| formula | symmetry | case | functional | remark | mean Fermi velocity [×10⁵ m/s] |
|---|---|---|---|---|---|
| tetragonal Al2Zn2La | I4/mmm | r2SCAN structure | LAK | - | 8.37 |
| ZrHg3 | Pm-3m | r2SCAN structure | r2SCAN + SOC | the lattice has imaginary phonons at 295 K in one or more functionals | 4.78 |
| hexagonal SnPb3Zr5 | P63/mcm | r2SCAN structure | PBEsol | - | 3.65 |
| Zr2Ni2In | P4/mbm | r2SCAN structure | PBEsol | - | 3.72 |
| rhombohedral Pd4Y3 | R-3 | r2SCAN structure | LAK | - | 4.48 |
| half-Heusler PtMgSb | - | r2SCAN structure | PBEsol | - | 8.75 |
| monoclinic BiPbPd2 | Cm | r2SCAN structure, axes c < a < b | PBEsol | - | 6.26 |
| tetragonal Cu4LaP3 | P4/nmm | r2SCAN structure | HSE06 | - | 6.88 |
| orthorhombic In4Rh2Hf5 | Pbam | r2SCAN structure, axes c < a < b | r2SCAN | - | 5.33 |
| orthorhombic Pt2MoSi3 | Pmc21 | r2SCAN structure, axes a < c < b | LAK | - | 6.75 |
| tetragonal GaPt5P | P4/mmm | r2SCAN structure | LAK | the lattice has imaginary phonons at 295 K in one or more functionals | 6.88 |
| orthorhombic CuZrSi | Pnma | r2SCAN structure, axes b < a < c | HSE06 | - | 4.82 |
| CaNi4Sn2 | I4/mcm | r2SCAN structure | r2SCAN + SOC | - | 3.77 |
| CrSi2-type Sn2Hf | - | r2SCAN structure | HSE06 | - | 8.18 |
| rhombohedral In2Rh3S2 | R-3m | r2SCAN structure | LAK | - | 4.05 |
| Nb3Bi | Pm-3n | r2SCAN structure | LAK | - | 3.30 |
| delta-Al3Ni2 | - | r2SCAN structure | PBEsol | - | 7.91 |
| tetragonal NiNb4Si | P4/mcc | r2SCAN structure | r2SCAN + SOC | - | 2.31 |
| orthorhombic SnPdCa | Pnma | r2SCAN structure, axes b < a < c | LAK | - | 6.42 |
| B33 NiTi | - | r2SCAN structure, axes a < c < b | PBEsol | - | 3.37 |
| cubic AlCu4 | P213 | r2SCAN structure | r2SCAN | - | 5.67 |
| tetragonal NiLaPO | P4/nmm | r2SCAN structure | PBEsol | - | 5.23 |
| LiMo6S8 | R-3 | r2SCAN structure | r2SCAN | - | 2.23 |
| Y3Pt2Ga9 | Immm | r2SCAN structure, axes a < b < c | r2SCAN | - | 6.80 |